r2SCAN with HSE06 band edges predicts that Gd on Hg's site in MgHgO2 (R-3m) (remark: further charges may be stable) has an unpaired electron count excluding 4f shells at charge +1 of 0.00 and an unpaired electron count excluding 4f shells at charge 0 of 1.

r2SCAN+rVV10 with HSE06 band edges predicts that a dysprosium monovacancy (VDy) in Cs3Tb2DyS6 (C2/m, no. 12) (remark: further charges may be stable) has an unpaired electron count excluding 4f shells at charge +3 of 0.00, an unpaired electron count excluding 4f shells at charge +1 of 0.00, an unpaired electron count excluding 4f shells at charge -2 of 1 and an unpaired electron count excluding 4f shells at charge -3 of 0.00.

r2SCAN with HSE06 band edges predicts that promethium at the tin position (PmSn) in TiSn9O20 (C2/m, no. 12) (site multiplicity 4, Wyckoff letter i, coordinates 0.2, 0, 0.2) (remark: further charges may be stable) has an unpaired electron count excluding 4f shells at charge 0 of 1 and an unpaired electron count excluding 4f shells at charge -1 of 0.00.

r2SCAN with HSE06 band edges gives dysprosium at the mercury position (DyHg) in Na2HgO2 (I4/mmm, no. 139) (remark: further charges may be stable) an unpaired electron count excluding 4f shells at charge +1 of 0.00 and an unpaired electron count excluding 4f shells at charge 0 of 1.

r2SCAN with HSE06 band edges predicts that Tm on La's site in H-LaBO3 (P21/m) (remark: further charges may be stable) has an unpaired electron count excluding 4f shells at charge +1 of 1, an unpaired electron count excluding 4f shells at charge 0 of 0.00 and an unpaired electron count excluding 4f shells at charge -2 of 0.00.

r2SCAN with HSE06 band edges gives Tm on Pt's site in PtF4 (Fdd2) (remark: further charges may be stable) an unpaired electron count excluding 4f shells at charge 0 of 1 and an unpaired electron count excluding 4f shells at charge -1 of 0.00.

r2SCAN+rVV10 with HSE06 band edges predicts that a praseodymium monovacancy (VPr) in CsPrS2 (R-3m, no. 166) (remark: further charges may be stable) has an unpaired electron count excluding 4f shells at charge +3 of 0.00, an unpaired electron count excluding 4f shells at charge +1 of 0.00, an unpaired electron count excluding 4f shells at charge -2 of 1 and an unpaired electron count excluding 4f shells at charge -3 of 0.00.

r2SCAN with HSE06 band edges gives Pr on La's site in La3BeAlS7 (P63) an unpaired electron count excluding 4f shells at charge +1 of 1 and an unpaired electron count excluding 4f shells at charge 0 of 0.00.